Calculated properties

hydroxylated α-cristobalite SiO$_2$(101) (4.9 OH/nm², single silanols), etch step (*O)3SiF + H2S(g) → (*O)2SiF(SH) + *OH (H2S breaking the Si-O back bond), 1.63 nm² cell by r2SCAN+rVV10 (remark: charges from the smooth valence density) → net atomic charge of the reacting Si in the TS from Bader analysis 3.18 e, net atomic charge of the reacting O in the TS from Bader analysis -1.54 e, net atomic charge of the reacting S in the TS from Bader analysis -0.49 e, net atomic charge of the reacting H in the TS from Bader analysis 0.57 e